Calculated properties

crystal & symmetry & method & remark & net magnetic moment μ [μ_B/atom] \\
\hline
Ge2Bi5 & P2_1/m & r²SCAN+rVV10 & - & 0.0 \\
Sc2NiCu & P4/mmm & r2SCAN meta-GGA & - & 0.0 \\
SrMg2Ge & P6_3/mmc & r2SCAN meta-GGA & - & 0.0 \\
Zr2IrSn & C2/m & r2SCAN meta-GGA & - & 0.0 \\
wurtzite indium bismuthide & - & r²SCAN+rVV10 & - & 0.0 \\
Ti2Mn3Co & P6_3/mmc & r2SCAN meta-GGA & - & 1.3 \\
CuGe2O5 & P21/m & r2SCAN meta-GGA & - & 0.0 \\
Ag2IrGa & P2/m & r2SCAN meta-GGA & - & 0.0 \\
Ir2MnSi & I4/mmm & r2SCAN meta-GGA & - & 0.0 \\
CaMn2F6 & C2/c & r²SCAN+U & - & 0.0 \\
Hf3In2Ga & Pbcm & r2SCAN meta-GGA & - & 0.0 \\
Mg3RuO5 & P21/m & r2SCAN meta-GGA & - & 0.0 \\
ZnGaPS & Pbcn & r²SCAN+rVV10 & - & 0.0 \\
LiFe3Pt2O9 & P6_3/mcm & r²SCAN+U & - & 0.3 \\
Zr3O2 & R-3c & r2SCAN meta-GGA & - & 0.0 \\
SrCo2NbN3 & P4/nmm & r2SCAN meta-GGA & the magnetic order is undecided & 0.3 \\
Mo2FeCoIrPt3 & P4mm & r2SCAN meta-GGA & the magnetic order is undecided & 0.0 \\
AuVCl6 & P2_1/c & r²SCAN+U+rVV10 & - & 0.0 \\
GaHfN2 & P3m1 & r2SCAN meta-GGA & - & 0.0 \\
AcBiOS2 & P4/nmm & vdW-DF3-opt2 & - & 0.0 \\
Ru2O3 & Pbcn & r2SCAN meta-GGA & - & 0.0 \\
Ti2AsF & P4bm & r²SCAN+rVV10 & the magnetic order is undecided & 0.1 \\
AuHfTiO5 & P2_1/c & r²SCAN+U & - & 0.0 \\
Ca2GaSnN3 & C2/m & r2SCAN meta-GGA & - & 0.0 \\
Y2TaS5 & P-3 & r²SCAN+rVV10 & - & 0.0 \\
LiTcO4 & P21/c & r2SCAN meta-GGA & - & 0.0 \\
Ag2CdGeO4 & I-4 & r2SCAN meta-GGA & - & 0.0 \\
CaZrSe3 (calcium zirconium selenide) & P2/m & r2SCAN meta-GGA & - & 0.0 \\
TiVO4(NO3) & Imm2 & r²SCAN+rVV10 & - & 0.0 \\
Y2Fe2Al & Immm & r2SCAN meta-GGA & - & 0.0 \\
CoMnFeCrN4 & P3m1 & r2SCAN meta-GGA & the magnetic order is undecided & 0.0 \\
CoNiPd2 & I4/mmm & r2SCAN meta-GGA & - & 0.9 \\